Fe2O5Sr2 (Cmmm) was studied in r2SCAN linear response, where its magnon bandwidth from linear-response theory equals 136 meV, its paramagnetic Curie temperature θp from linear-response theory equals -1139 K and its spin-wave velocity vsw from linear-response theory equals 50.7 km s⁻¹.
B4LuMo (Cmmm) was studied in r2SCAN, where its volume equals 10.2 Å^3/atom.